First-principles data

compound, symmetry, case, theory, remark, result
AsCsNa₂, Fm3̄m, -, PET-OMat-S (machine-learned potential), -, lowest optical phonon at the zone centre (negative if imaginary) 56.56 cm⁻¹
Fe₂InSi, P4/mmm, -, MACE-MPA-0 (machine-learned potential), -, lowest optical phonon at the zone centre (negative if imaginary) 85.95 cm⁻¹
Nb4CrMn3, P4/mmm, -, PET-OMat-S (machine-learned potential), -, lowest optical phonon at the zone centre (negative if imaginary) 70.13 cm⁻¹
O₂Ta, I4₁/a, [110]–[001] shear strain: +1.5%, HSE06, -, lowest optical phonon at the zone centre (negative if imaginary) 57.04 cm⁻¹
Co₂CuTa, Fm3̄m, -, MACE-MPA-0 (machine-learned potential), -, lowest optical phonon at the zone centre (negative if imaginary) 166.3 cm⁻¹
OPb₂Se, P4/nmm, -, SevenNet-0 (machine-learned potential), -, lowest optical phonon at the zone centre (negative if imaginary) -97.73 cm⁻¹
AlIrMnNi, Pmmm, -, r2SCAN, doubtful: it relaxed to a cell whose proportions differ from the given one's by over 8%, lowest optical phonon at the zone centre (negative if imaginary) 126.9 cm⁻¹
Cl₂IKLi₂, I4̄2m, -, PBEsol, -, lowest optical phonon at the zone centre (negative if imaginary) 34.35 cm⁻¹; mean electronic relative permittivity 2.868; long-wavelength refractive index (mean over directions) 1.694; birefringence (extraordinary less ordinary index) 0.003
YMnPdGe2, I-4m2, -, PET-OMat-S (machine-learned potential), -, lowest optical phonon at the zone centre (negative if imaginary) 82.54 cm⁻¹
C₄Cr₂NbTa, R3̄m, -, PET-OMat-S (machine-learned potential), -, lowest optical phonon at the zone centre (negative if imaginary) 43.79 cm⁻¹
C₈H₂₈F₆N₂O₄V₂, P1̄, under 0.5 GPa, r²SCAN+D3(BJ), -, lowest optical phonon at the zone centre (negative if imaginary) 47.40 cm⁻¹
CuO₆Si₂Zn, P3m1, -, MACE-MPA-0 (machine-learned potential), -, lowest optical phonon at the zone centre (negative if imaginary) 34.68 cm⁻¹
Nb₆NiW₅, Immm, -, PBEsol, -, lowest optical phonon at the zone centre (negative if imaginary) 115.3 cm⁻¹
AuCa₂Pt, Amm2, -, PBEsol, -, lowest optical phonon at the zone centre (negative if imaginary) 67.35 cm⁻¹
AgAlPtRu, F4̄3m, -, HSE06, doubtful, lowest optical phonon at the zone centre (negative if imaginary) 121.4 cm⁻¹
NbAs, I41md, -, PBEsol, -, lowest optical phonon at the zone centre (negative if imaginary) 150.4 cm⁻¹
AsHgKLi, R3m, -, MACE-MPA-0 (machine-learned potential), -, lowest optical phonon at the zone centre (negative if imaginary) 67.19 cm⁻¹
RbGeCl3, R-3, -, PET-OMat-S (machine-learned potential), -, lowest optical phonon at the zone centre (negative if imaginary) 28.67 cm⁻¹
Nb₃Pt₂Si₄Ta, Cm, -, PET-OMat-S (machine-learned potential), -, lowest optical phonon at the zone centre (negative if imaginary) 26.82 cm⁻¹
F₄Sn, C2/c, under 4 GPa, vdW-DF, -, lowest optical phonon at the zone centre (negative if imaginary) 106.0 cm⁻¹
CoFe₄Ni₃, P4/mmm, -, PET-OMat-S (machine-learned potential), -, lowest optical phonon at the zone centre (negative if imaginary) 78.00 cm⁻¹
LaFe2Ge, P63/mmc, -, PBEsol, -, lowest optical phonon at the zone centre (negative if imaginary) 39.71 cm⁻¹
FeMn₂Pd₉, P3̄m1, -, PET-OMat-S (machine-learned potential), -, lowest optical phonon at the zone centre (negative if imaginary) 73.86 cm⁻¹
PbSn2Te3, P-3m1, -, PBEsol, -, lowest optical phonon at the zone centre (negative if imaginary) 27.62 cm⁻¹